PBEsol run on SrCaZr2O6 (space group No. 225) finished: effective mass of electrons = 0.49 m₀
LDA run on GeSi3O8 (space group No. 12), +2% uniaxial strain along [001], other dimensions held finished: directionally averaged hole effective mass (harmonic mean) = 1.265 m₀, energy relative to the unstrained structure = 3.760 meV atom⁻¹, uniaxial stress (+ tensile, − compressive) = 8.014 GPa
HSE06@PBE run on Ba2PbSnO6 (space group No. 87), at 6 GPa finished: calculated minimum direct band gap = 1.426 eV
WC run on MgCu2 (space group I4/mmm), +1.5% uniaxial strain along [100] finished: DOS within ~0.2 eV of EF = 0.308 states/eV per atom, mean magnitude of the group velocity on the Fermi surface = 10.55 10⁵ m/s, uniaxial stress (+ tensile, − compressive) = -0.069 GPa